With ωB97X-D3(BJ), we obtain for gaseous AlH(nBu) (name: butylhydridoaluminium) a Al-H distance (center to ligand) of 1.610 Å, a Al-C distance (center to ligand) of 1.974 Å and a C-Al-H angle of 117 degrees.

With r²SCAN, we obtain for InAs (F-43m) with S replacing 3.12% of the As atoms (5.6×10²⁰ cm⁻³) (periodic dopant array, charge state q = 0, cell fixed to the undoped r2SCAN+rVV10 lattice, no SOC) (remark: not checked against measurements) a band velocity relative to the undoped band's (corrected for the array's band folding, at the Fermi surface) of 0.98, a spectral weight kept by the unfolded band (at the Fermi surface) of 91 %, a share of the band on S (at the Fermi surface) of 1.7 % and a share of the band on the replaced atom before doping (at the Fermi surface) of 1.1 %.

Calculations on an O atom (bonded to 1 Ga and 2 Zn at 1.81 to 1.92 Å) in InGaZnO4 in a low-density amorphous state at 4.75 g/cm³ (defect-free quenched configuration #5) with HSE06 on r2SCAN geometries (remark: such values missed their lab check; a learned potential made the glass) yield a quadrupole coupling C_Q of ¹⁷O of 6.25 MHz.

With rev-vdW-DF2, we obtain for a 3-layer stack of InSe in AbbA BccB CbbC stacking (sites lettered from the bottom, anions in capitals) (remark: not checked against measurements) a valence band maximum relative to the vacuum above of -5.719 eV and a conduction band minimum relative to the vacuum above of -4.986 eV.

With r2SCAN+rVV10, we obtain for the reaction Si-C + NH3 → Si-NH2 + H-C of one molecule with one Si-C bond in amorphous SiBCN with 8% H (modelled as Si28B24N54C8H10) (at one 1.81 Å bond picked as typical, with the attacked Si bonded to 2 N and 2 C, and the leaving C to 2 B and 2 Si at angles of 81°, 104° and 132° to the bond, at the transition state) (remark: the glass is a bond-switching model; other bonds change too; the attacked bond doesn't fully break) a Bader charge of the attacked Si of 2.97 e, a Bader charge of the leaving C of -2.39 e, a Bader charge of the molecule's N of -1.44 e and a Bader charge of the transferred H of 0.25 e.

With PBE0-D3(BJ), we obtain for gaseous [MoBr5]2 (remark: a ground state's spin is unsure) an energy of the broken-symmetry singlet relative to the triplet of 0.6 kJ/mol.

With rev-vdW-DF2, we obtain for Al(Me-amd)I2 adsorbed on Al/Sc-terminated Al3Sc(111) (Me-amd: N,N'-dimethylacetamidinate) (remark: an adsorbate has partly split; some starts fell apart, so it may be short-lived) a longest C-N bond length within the adsorbate of 1.47 Å, a Al-C bond length within the adsorbate of 2.41 Å, a C-C bond length within the adsorbate of 1.49 Å and a longest Al-I bond length within the adsorbate of 3.16 Å.

Calculations on gaseous SiBr3SiBr2 with ωB97M-V//ωB97X-D3(BJ) (remark: not checked against measurements) yield an adiabatic electron affinity of 3.42 eV.

With r²SCAN, we obtain for an O vacancy in a stack of monoclinic HfO2(001) between TaN(001) electrodes (1.9 Å from the electrode's outer plane at interface 2, at a site bonded to 2 Hf + 1 Ta, 7.5×10¹³ per cm²) (remark: one site in one model; includes another atom's leaving its site) a shortest distance across the vacancy, Hf-Hf of 3.19 Å.

With optB88-vdW//rev-vdW-DF2, we obtain for the reaction Rh(C2H4)(acac)* → Rh(acac)* + C2H4* on Rh(111) (acac: acetylacetonate) (remark: the same calculation in rev-vdW-DF2 missed its lab check; the saddle has no imaginary mode on a rigid slab) an activation barrier from the adsorbed reactant of 0.24 eV.

Calculations on the (5 5 -1) face of AlNi (Pm-3m, cubic) (unreconstructed stepped surface with (110) terraces, edge termination favoured by PBEsol at midpoint chemical potentials, minimum coordination number 7 (on Al), Al-enriched by 0.5 atoms per period vs. bulk and terraces) with LDA on rescaled PBEsol geometries (remark: not checked against measurements) yield a surface energy (chemical potentials midway between the pure elements' limits) of 1.99 J/m2.

With r²SCAN, we obtain for an O atom (bonded to 3 In and 1 Zn at 2.10 to 2.28 Å) in amorphous indium gallium zinc oxide with an atomic ratio of In:Ga:Zn = 2:1:2 (defect-free quenched configuration #4) (remark: such values missed their lab check; a learned potential made the glass) a quadrupole coupling C_Q of ¹⁷O of 3.75 MHz and a field-gradient asymmetry η of 0.60.